Computed values

[r²SCAN+U] MoP3O9 in Cc: site moments (Mo) = 1.78 μB
[DFT (r2SCAN)] MnSc6Zn5 in No. 71: site moments (Mn) = 4.05 μB
[r²SCAN+U] Ac2MnNaO6 in No. 14: site moments (Mn) = 2.54 μB
[r²SCAN+U] Ag4CuO8Pd3 in No. 12: site moments (Cu) = -0.65 μB
[r²SCAN+U] Co2SiO4 in Fd-3m: site moments (Co) = 2.62 μB, site moments (O) = 0.10 μB; vs lab value: Co2SiO4 (olivine, Pnma): ordered moment 3.86 μB (single crystal, for Co, 2.5 K, Co1 site (0,0,0), total moment, single-crystal neutron diffraction)
[r²SCAN+rVV10] C2H12CuN8O8 in No. 15: site moments (Cu) = 0.65 μB
[DFT (r2SCAN)] AcNa2O6Os in No. 14: site moments (Os) = 0.45 μB
[DFT (r2SCAN)] Co3Ir in P-6m2: site moments (Ir) = 0.50 μB